Simulation summary

BaWO3 (space group Pm-3m) by WC → electronic density of states near the Fermi level (within about 0.4 eV) 0.352 states/eV per atom
trigonal Pt5 S3 Se6 Te1 (space group P3m1) by HSE06+D3(BJ) → electronic density of states near the Fermi level (within about 0.4 eV) 0.186 states/eV per atom
hexagonal Co11 Ir3 (space group P-6m2), Au substitutional on Co (site 5 of 6), Au doping level: 2.27% by GGA-PBEsol → electronic density of states near the Fermi level (within about 0.4 eV) 1.113 states/eV per atom, spin polarisation of the electronic states near the Fermi level -24.82 %, maximum site-projected spin moment 1.712 μ_B
monoclinic ordered SnS1.25Te0.75 (space group Pm), neutral S on the Te site (site 2 of 3), 24-atom supercell by HSE06+D3(BJ) → electronic density of states near the Fermi level (within about 0.4 eV) 0.079 states/eV per atom
monoclinic B1 N2 Zr4 (space group P21/m), P substitutional on N, substitution level 1/8 by HSE06 hybrid DFT → electronic density of states near the Fermi level (within about 0.4 eV) 0.308 states/eV per atom
tetragonal La2 Sb1 Se1 (space group P4/mmm), neutral La monovacancy (next to 4 Sb and 2 Se), 32-atom supercell by GGA-PBEsol (remark: doubtful) → electronic density of states near the Fermi level (within about 0.4 eV) 0.382 states/eV per atom
triclinic P2 S3 Sb1 Y6 (space group P-1), Se substitutional on S (site 2 of 2), substitution level 1/9 by r2SCAN meta-GGA → electronic density of states near the Fermi level (within about 0.4 eV) 0.309 states/eV per atom
orthorhombic Au3 Lu1 (space group Pmmn) by WC → electronic density of states near the Fermi level (within about 0.4 eV) 0.349 states/eV per atom
cubic Ag3 Pt1 (space group Pm-3m), Pd substitutional on Pt, substitution level 1/8 by rSCAN → electronic density of states near the Fermi level (within about 0.4 eV) 0.291 states/eV per atom
monoclinic Ca3 Sr1 Zn1 (space group Cm) by GGA-PBEsol → electronic density of states near the Fermi level (within about 0.4 eV) 1.171 states/eV per atom
Ge3Bi2S6 (space group Cm) by DFT-LDA → electronic density of states near the Fermi level (within about 0.4 eV) 0.201 states/eV per atom
Fe11Si5 (space group Pm-3m), Ge substituting for Si (site 2 of 3), 1 in 10 by DFT-LDA → electronic density of states near the Fermi level (within about 0.4 eV) 0.833 states/eV per atom, cell spin magnetic moment 26.6 μ_B, maximum site-projected spin moment 2.718 μ_B
CaCo2As2 (space group Cmme), Na substituting for Ca, 1 in 6 by r2SCAN meta-GGA → electronic density of states near the Fermi level (within about 0.4 eV) 0.641 states/eV per atom, spin polarisation of the electronic states near the Fermi level -7.37 %, cell spin magnetic moment 4.837 μ_B, maximum site-projected spin moment 1.004 μ_B
tetragonal Ba1 La1 Te2 (space group P4/mmm), Se substitutional on Te (next to 4 Ba and 2 La), substitution level 1/16 by HSE06 hybrid DFT → electronic density of states near the Fermi level (within about 0.4 eV) 0.372 states/eV per atom
monoclinic As1 Sc5 Se5 (space group C2/m) by GGA-PBEsol → electronic density of states near the Fermi level (within about 0.4 eV) 0.327 states/eV per atom
triclinic Co2 Sc2 Si1 (space group P-1), neutral Co monovacancy, 30-atom supercell by vdW-DF3-opt1 → electronic density of states near the Fermi level (within about 0.4 eV) 0.850 states/eV per atom
triclinic Al1 As3 In4 N2 (space group P1), neutral interstitial N, 30-atom supercell by SG4 → electronic density of states near the Fermi level (within about 0.4 eV) 0.228 states/eV per atom
Sc4PS4 (space group I4/m), neutral Sc vacancy, 36-atom cell by r2SCAN meta-GGA → electronic density of states near the Fermi level (within about 0.4 eV) 0.164 states/eV per atom
tetragonal Pd4 Ti4 Zn1 (space group I4/mmm), neutral Pd monovacancy, 27-atom supercell by GGA-PBEsol → electronic density of states near the Fermi level (within about 0.4 eV) 0.967 states/eV per atom
Ti2ZnN MAX phase, Nb substitutional on Ti, substitution level 1/16 by GGA-PBEsol → electronic density of states near the Fermi level (within about 0.4 eV) 0.539 states/eV per atom
trigonal Al3 Co1 Ir1 Ni1 Zr3 (space group P3) by DFT-LDA → electronic density of states near the Fermi level (within about 0.4 eV) 0.562 states/eV per atom
tetragonal Al4 Co1 Fe3 (space group P4/mmm), In substitutional on Al (next to 4 Co and 4 Fe), substitution level 1/16 by BEEF-vdW → electronic density of states near the Fermi level (within about 0.4 eV) 0.931 states/eV per atom, spin polarisation of the electronic states near the Fermi level -54.85 %, cell spin magnetic moment 7.357 μ_B, maximum site-projected spin moment 0.729 μ_B
tetragonal Co1 Ga10 Ni1 Sc2 (space group P4/mmm), neutral Ga on the Sc site, 28-atom supercell by DFT-LDA → electronic density of states near the Fermi level (within about 0.4 eV) 0.349 states/eV per atom
TiW6 (space group R-3m), Ta substituting for Ti, 1 in 4 by GGA-PBEsol → electronic density of states near the Fermi level (within about 0.4 eV) 0.429 states/eV per atom